DFT results

| Compound | Case | Functional | Remark | Result |
|---|---|---|---|---|
| additional F atom in a-W2C | one structural model, energetically preferred site, distances to W: 2.22, 2.22, 2.31, 2.49 Å | r2SCAN | a most stable site has a host atom moved to another place, and a lower one may have been missed; a learned potential made the glass | frequency of the lowest of three localized F vibrations with the host held fixed 241 cm⁻¹; middle of the three F normal-mode frequencies in a rigid host 315 cm⁻¹; highest of the three F vibrational frequencies with host atoms fixed 352 cm⁻¹ |
| F absorbed interstitially just beneath the NiAl(110) surface with Al/Ni termination | adsorbate density 5.7 F nm⁻² (4/cell), lowest-energy subsurface position of the weakest-bound atom for depths down to 2.15 Å, remaining adsorbates on the surface | rev-vdW-DF2 | - | frequency ν of the softest of the three localized F modes with the host held fixed 163 cm⁻¹; second lowest of the three F normal-mode frequencies in a rigid host 299 cm⁻¹; highest of the three vibrational frequencies of F (host atoms fixed) 416 cm⁻¹ |